Simulation summary

At the r2SCAN molecular dynamics level, the recoil ejection of HfCl from the surface of chlorinated m-HfO2(-111) with 2.3 on-top Cl and 6.9 bridge-site Cl per nm² (outward-normal kick to the whole HfCl group incl. shared ligands, 6 Hf-O, 1 Hf-Cl and 1 Cl-Hf bonds to the surface, Hf 2.88 Å below the highest atom, 1.31 nm² cell, 0 K, one trajectory, 15.58 eV recoil, departing fragment = kicked atoms plus ligands that stayed on them, minus any that broke away) (remark: may be off, as the trajectory didn't conserve energy well) shows a Δz_frag at t = 137.69 fs of 3.55 Å, a Δz_frag at t = 167.68 fs of 4.01 Å, a Δz_frag at t = 203.68 fs of 4.54 Å, a Δz_frag at t = 236.68 fs of 5.03 Å, a Δz_frag at t = 272.68 fs of 5.54 Å and a Δz_frag at t = 308.68 fs of 6.04 Å.

According to r2SCAN molecular dynamics, the recoil ejection of AlBr2 from the surface of clean Al(111) + 4.8 Br/nm² (kick along the outward normal to the group AlBr2 as a whole, which has 1 Al-Al and 1 Al-Br bonds to the surface and whose Al lies 0.98 Å below the highest atom, 0.83 nm² cell at 0 K, one trajectory after a recoil of 4.764 eV, the departing fragment being the kicked atoms with any ligands that hung on them, less any that have broken away) has a Δz_frag at t = 23.44 fs of 0.51 Å, a Δz_frag at t = 50.71 fs of 1.07 Å, a Δz_frag at t = 77.98 fs of 1.57 Å, a Δz_frag at t = 105.25 fs of 2.00 Å, a Δz_frag at t = 144.21 fs of 2.51 Å and a Δz_frag at t = 194.86 fs of 3.03 Å.

At the r2SCAN molecular dynamics level, the recoil ejection of GaF from the surface of rearranged form of amorphous InGaZnO4 with OH, then modified (added HF: 0.9 per nm²) (kick along the outward normal to the group GaF as a whole, which has 4 Ga-O bonds to the surface and whose Ga lies 1.70 Å below the highest atom, 1.16 nm² cell at 0 K, one trajectory after a recoil of 13.96 eV, the departing fragment being the kicked atoms with any ligands that hung on them, less any that have broken away) (remark: a learned potential made the glass) shows a Δz_frag at t = 10.3 fs of 0.56 Å, a Δz_frag at t = 19.3 fs of 1.01 Å, a Δz_frag at t = 31.3 fs of 1.56 Å, a Δz_frag at t = 43.3 fs of 2.03 Å, a Δz_frag at t = 58.3 fs of 2.52 Å and a Δz_frag at t = 76.3 fs of 3.04 Å.

According to r2SCAN molecular dynamics, the recoil ejection of ZrF from the surface of monoclinic ZrO2(-111) after fluorination to a coverage of 18.0 F/nm² (outward-normal kick to the whole ZrF group incl. shared ligands, 3 Zr-O, 3 Zr-F and 1 F-Zr bonds to the surface, Zr 2.30 Å below the highest atom, 1.33 nm² cell, 0 K, one trajectory, 17.5 eV recoil, departing fragment = kicked atoms plus ligands that stayed on them, minus any that broke away) (remark: may be off, as the trajectory didn't conserve energy well) has a Δz_frag at t = 365.72 fs of 6.50 Å.

According to r2SCAN molecular dynamics, the recoil ejection of Si from the surface of rearranged form of amorphous SiO2 with OH (kick along the outward normal to the Si atom and not to its ligands, which has 4 Si-O bonds to the surface or its ligands and lies 2.57 Å below the highest atom, 1.45 nm² cell at 0 K, one trajectory after a recoil of 29.8 eV, the departing fragment being the kicked atoms with any ligands that hung on them, less any that have broken away) (remark: a learned potential made the glass) has a Δz_frag at t = 5.92 fs of 0.51 Å, a Δz_frag at t = 12.6 fs of 1.04 Å, a Δz_frag at t = 19.4 fs of 1.53 Å, a Δz_frag at t = 27.54 fs of 2.06 Å, a Δz_frag at t = 35.98 fs of 2.55 Å and a Δz_frag at t = 45.77 fs of 3.07 Å.

According to r2SCAN molecular dynamics, the recoil ejection of SiO2 from the surface of Si0.5Ge0.5(100)-(2×1), with one H on each dimer atom, then modified (added O: 1.6 per nm²) (kick along the outward normal to the group SiO2 as a whole with ligands that it shared with its neighbours, which has 1 Si-Si, 1 Si-Ge and 2 O-Si bonds to the surface and whose Si lies 2.70 Å below the highest atom, 1.22 nm² cell at 0 K, one trajectory after a recoil of 13.35 eV, the departing fragment being the kicked atoms with any ligands that hung on them, less any that have broken away) has a Δz_frag at t = 8.24 fs of 0.52 Å, a Δz_frag at t = 17.07 fs of 1.01 Å, a Δz_frag at t = 28.91 fs of 1.54 Å, a Δz_frag at t = 42.41 fs of 2.03 Å, a Δz_frag at t = 58.91 fs of 2.52 Å and a Δz_frag at t = 78.41 fs of 3.02 Å.

At the r2SCAN molecular dynamics level, the recoil ejection of Cl from the surface of (110)-oriented Si slab with one Si-H bond per top atom, to which 1.6 HCl per nm² is then added (kick along the outward normal to the Cl atom, which has 1 Cl-Si bond to the surface and is outermost, 1.25 nm² cell at 0 K, one trajectory after a recoil of 4.276 eV, the departing fragment being the kicked atoms with any ligands that hung on them, less any that have broken away) shows a Δz_frag at t = 10.64 fs of 0.50 Å, a Δz_frag at t = 23.34 fs of 1.02 Å, a Δz_frag at t = 38.74 fs of 1.52 Å, a Δz_frag at t = 69.54 fs of 2.01 Å, a Δz_frag at t = 98.14 fs of 2.50 Å and a Δz_frag at t = 159.74 fs of 3.00 Å.